Calculations on Cs2VF6 in Cmcm with r2SCAN+U yield a Cs RMS displacement per axis at 0 K of 0.048 angstrom, a V RMS displacement per axis at 0 K of 0.045 angstrom and a F RMS displacement per axis at 0 K of 0.075 angstrom.